| compound | symmetry | system | functional | remark | result |
|---|---|---|---|---|---|
| SrCa2YSe4 | P2/m | neutral Sr self-interstitial, calculated in a cell of 32 atoms | AM05 | - | density of states within about 0.4 eV of the Fermi level 0.339 states/eV per atom |
| RhCo3Ni2Al6 | C2/m | (001) surface, 6.1 Å film | r2SCAN | doubtful | surface energy 2.06 J/m² |
| ordered In0.25Ga0.75P | Amm2 | Zn on the In site, on 1 of 4 sublattice sites | PBEsol | - | substitution energy 0.29 eV |
| Tl2SeBr6 | I4/m | (101) surface plane, d_slab = 5.9 Å | GAM | - | ionization potential 6.53 eV |
| PtCu6 | I4/mmm | (001) surface plane, d_slab = 11.4 Å | PBEsol | - | density of states within about 0.2 eV of the Fermi level 0.351 states/eV per atom |
| TaRhCu2Ni2 | Imm2 | - | r²SCAN+rVV10 | - | energy of formation -0.21 eV per atom |
| Pt3Pd2Zn4 | P-3m1 | (0001) surface plane, d_slab = 8.0 Å | PET-OMat-S (machine-learned potential) | - | surface energy 1.32 J/m² |
| antarcticite (CaH12O6Cl2) | - | neutral H self-interstitial, calculated in a cell of 42 atoms | HSE06 | doubtful: the cell's symmetry or starting geometry may have kept it from a lower structure | calculated widest gap near the Fermi level 6.085 eV; calculated gap between filled and empty levels 0.000 eV; net spin moment of the cell 0.250 μB; largest spin moment on one atom 0.006 μB |
| TaW4Ir5 | P4/mmm | (110) surface plane, d_slab = 5.9 Å | r2SCAN | - | density of states within about 0.2 eV of the Fermi level 0.891 states/eV per atom |
| Ba6ZnIn3Ge4 | C2 | - | PBEsol | - | energy of formation -0.53 eV per atom |
| Cs2TaSBr5 | I4mm | I substituting for Br (site 2 of 2), 1 in 20 | SCAN | doubtful: it includes the strain energy of another functional's geometry | substitution energy 0.69 eV |
| FeCo2Al8 | Immm | (001) surface plane, d_slab = 10.6 Å | PBEsol+DMFT | not the ground state | largest lasting moment of a d shell in the paramagnet 0.392 μB; largest instantaneous moment of a d shell 1.748 μB; mass enhancement of the quasiparticles 1.347 |
| ordered Sc0.625Al0.375N | P-4 | C on the N site (next to 2 Al and 2 Sc), on 1 of 16 sublattice sites | r2SCAN | - | substitution energy 4.22 eV |
| SrNiTeO6 | P312 | (11-20) surface plane, d_slab = 10.0 Å | HSE06 | doubtful: the cells may be in different spin or electronic states, so their differences needn't come from the stated change | electron affinity 5.33 eV |
| CuBiO3 | - | thin film exposing the (001) face, roughly 13 angstroms thick, using the ordered phase's crystallographic axes, outermost bismuth atoms replaced by phosphorus | HSE06 | - | electron affinity 6.50 eV |
| IrRh2CoAl4 | R-3m | (11-20) surface, 4.2 Å film | HSE06 | - | calculated band gap 0.00 eV |
| Pd2Sn | Pnma | Pb on the Sn site, on 1 of 8 sublattice sites | OFR2 | doubtful: it includes the strain energy of another functional's geometry | substitution energy 0.88 eV |
| Al2BAs3 | Imm2 | (010) surface, 5.7 Å film | LDA | - | electron affinity 4.58 eV |
| MoInO4 | P21/c | (001) surface plane, d_slab = 3.6 Å | HSEsol | - | calculated band gap 2.15 eV |
| Mg2PdBi | P4/mmm | - | r²SCAN-L | doubtful | mean Fermi velocity 8.178 10⁵ m/s |
| Rb4CdP2 | R-3m | Si substituting for P, 1 in 8 | PBEsol | - | substitution energy 2.00 eV |
| RbAuSeS2 | C2/c | (100) surface plane, d_slab = 12.1 Å | sX-LDA | doubtful: the cells may differ in a second way, such as a distortion that only some of them made, so their differences needn't come from the stated change | electron affinity 3.32 eV |
| Te | Pm-3m | (311) surface, 9.5 Å film | PET-MAD-S 1.6 (machine-learned potential) | - | surface energy 0.24 J/m² |
| A15 Ta3Au | Pm-3n | As substituting for Au, 1 in 8 | AM05 | - | density of states within about 0.4 eV of the Fermi level 1.034 states/eV per atom |